Q: What does MACE-MPA-0 (machine-learned potential) give for HfPt6Al (Amm2, No. 38)?
A: The bulk modulus is 241 GPa.

Q: What does SevenNet-l3i5 (machine-learned potential) give for Li2InGaSe2Te2 (C2, No. 5)?
A: The bulk modulus is 28 GPa.

Q: What does r²SCAN give for Ag4In (R-3m, No. 166)?
A: The bulk modulus is 85 GPa.

Task: estimate the SevenNet-0 (machine-learned potential) result for Y6Al2CN (P4/mmm, No. 123).
Answer: bulk modulus 73 GPa

Task: estimate the MACE-MPA-0 (machine-learned potential) result for Fe3Mn2PdNi6 (Pmm2, No. 25).
Answer: bulk modulus 157 GPa

Task: estimate the HSE result for V3Pd2Pt (P4/mmm, No. 123).
Answer: bulk modulus 238 GPa

Q: What does HSE give for WRu2Zn (Fm-3m, No. 225)?
A: The bulk modulus is 290 GPa.

Q: What does GGA-PBEsol give for InGa2Al3As6 (P3m1) (on the lattice of InGa2Al3P6)?
A: The bulk modulus is 109 GPa.

Task: estimate the MACE-MPA-0 (machine-learned potential) result for Mg2GeSn3O6 (Cm) (remark: doubtful: it relaxed to a cell whose proportions differ from the given one's by over 8%).
Answer: bulk modulus 58 GPa

Q: What does MACE-MPA-0 (machine-learned potential) give for GdZnSi (P-6m2, No. 187)?
A: The bulk modulus is 87 GPa.

Q: What does GGA-PBEsol give for AgCu2PS4 (I-42m, No. 121)?
A: The bulk modulus is 85 GPa.

Task: estimate the r²SCAN result for GaAl4P4As (I-4, No. 82).
Answer: bulk modulus 88 GPa

Q: What does MACE-MPA-0 (machine-learned potential) give for Ce3LuTe2SeS (Pm, No. 6)?
A: The bulk modulus is 59 GPa.

Q: What does MACE-MPA-0 (machine-learned potential) give for Sc2ZrPd (P4/mmm, No. 123)?
A: The bulk modulus is 80 GPa.

Task: estimate the PET-OMAD-S (machine-learned potential) result for Cu3Ag2Sn (Amm2, No. 38).
Answer: bulk modulus 115 GPa

Task: estimate the HSE06+D3 result for CrCl2 (Cmc2_1, No. 36) (remark: not the ground state).
Answer: bulk modulus 17 GPa